Calculations on a neutral Si monovacancy (V_Si) (site 11 of 15) in trigonal ordered Sn0.0625Si0.9375 in P3m1, #156 (supercell of 64 atoms) with AM05 yield an electronic density of states near the Fermi level (within about 0.4 eV) of 0.105 states/eV per atom. With LDA, we obtain for a (110) film of MgNi2Ga (about 8 Å thick, with Sn for the outermost Ga) a WF of 4.1 eV. With SevenNet-0 (machine-learned potential), we obtain for orthorhombic Ca2SrTe3 in Immm, #71 a cell volume per atom of 35 Å^3/atom. Calculations on a neutral Mg monovacancy (V_Mg) (14-fold site) in tetragonal Mg3Pd4Zr in P4/mmm, #123 (32-atom supercell, referenced to the pure elements) with LDA (remark: doubtful: it includes the strain energy of another functional's geometry) yield an energy of formation of 2.8 eV. Calculations on Pt substituting for vanadium (Pt_V) in B2 RuV in Pm-3m, #221 (on 1 of 16 sublattice sites) with PBEsol yield an electronic density of states near the Fermi level (within about 0.4 eV) of 1.216 states/eV per atom. Calculations on Pb substituting for Sb (Pb_Sb) (site 4 of 6) in a sheet of SSb2SeTe (on 1 of 18 sublattice sites) with PET-OMAD-S (machine-learned potential) yield a substitutional energy of -0.4 eV. With HSE06, we obtain for monoclinic Co16FeMo in C2/m, #12 an electronic density of states near the Fermi level (within about 0.4 eV) of 0.360 states/eV per atom, a spin polarization near E_F of -9.37 % and a maximum local spin moment of 3.273 μ_B. With PET-OMAD-S (machine-learned potential), we obtain for the (100) facet of tetragonal AuCaCuGe2 in I-4m2, #119 (8.5-Å-thick slab) a surface energy σ of 0.9 J/m2. With r²SCAN, we obtain for Na substituting for Zr (Na_Zr) in hexagonal ZrTe (zirconium monotelluride) in P-6m2, #187 (4.17% Na-doped) an electronic density of states near the Fermi level (within about 0.4 eV) of 0.342 states/eV per atom. With HSE06, we obtain for a neutral N monovacancy (V_N) in hexagonal HfNSnZr in P-6m2, #187 (32-atom supercell, referenced to the pure elements) (remark: doubtful: it includes the strain energy of another functional's geometry) an energy of formation of 3.3 eV. With MACE-MPA-0 (machine-learned potential), we obtain for Co substituting for Pt in Pt2B in P63/mmc (1 in 16) a substitutional energy of 0.5 eV. With r²SCAN, we obtain for the (11-20) facet of trigonal AgAu2CaZn2 in P-3m1, #164 (8.9-Å-thick slab) a surface energy σ of 1.0 J/m2.